Heusler MnIr2Al
functional: r2SCAN+rVV10
theoretical energy band gap: 0.00 eV

SnMoO4 (I41md)
functional: PBEsol
remark: not the ground state
V/N: 11.7 Å^3/atom

monoclinic Na2ZnSnSeS3 (Cm)
functional: PET-OMat-S (machine-learned potential)
bulk modulus: 35 GPa

monoclinic MgAgSe2O6 (C2/m), +1.2% uniaxial strain along [100]
functional: HSE12
density of states within about 0.2 eV of the Fermi energy: 0.141 states/eV per atom
strain energy: 0.180 meV/atom
σ (uniaxial, tension positive): 0.347 GPa

Ag2HgSiTe4 (I-42m)
functional: r2SCAN
enthalpy of formation: -0.14 eV atom⁻¹

cubic Au3Ge (Pm-3m)
functional: PBEsol
remark: doubtful
average vF: 8.838 10⁵ m/s

Y5SbBi4 (Immm)
functional: rev-vdW-DF2
remark: doubtful: it includes the strain energy of another functional's geometry
enthalpy of formation: -1.00 eV atom⁻¹

tetragonal ZnPb2HgS4 (P-42m), on the lattice of ZnCd2HgS4
functional: HSE06
theoretical energy band gap: 1.03 eV

monoclinic Ag3BiS2Te2 (C2)
functional: PBEsol
lattice parameter a: 13.41 Å
unit-cell parameter b: 6.046 Å
c: 6.166 Å
mass per unit volume: 6.316 g cm⁻³
average nearest-neighbor distance: 2.544 Å
conventional unit-cell parameter β: 116.4 degrees

rhombohedral Ga3AlN3P (R3m), +1% biaxial strain in the (0001) plane
functional: r2SCAN
V/N: 13.4 Å^3/atom

orthorhombic TiFeO3 (Amm2)
functional: HISS
remark: doubtful
theoretical energy band gap: 2.64 eV

cubic CaLaCd2 (Fm-3m)
functional: r2SCAN+rVV10
theoretical energy band gap: 0.00 eV

cubic CoMn (Pm-3m)
functional: rSCAN
density of states within about 0.2 eV of the Fermi energy: 0.833 states/eV per atom
average vF: 3.424 10⁵ m/s
spin polarization near the Fermi level: 66.15 %
max. atomic spin moment ms: 3.233 μB

rhombohedral Sc2Cu3Ga (R-3m)
functional: PET-OMat-S (machine-learned potential)
enthalpy of formation: -0.35 eV atom⁻¹

tetragonal HfZr4Ag (P4/mmm)
functional: r2SCAN
ρph(300 K) in the ab plane: 55.85 uOhm cm
ρph(300 K) along c: 121.4 uOhm cm
electron-phonon interaction constant lambda: 0.923
electron MFP at 300 K: 2.265 nm

tetragonal LiCu2BiS4 (I-42m), +1.5% biaxial strain in the (001) plane
functional: PBEsol
remark: without LO-TO splitting
highest Γ-point phonon frequency: 401 cm^-1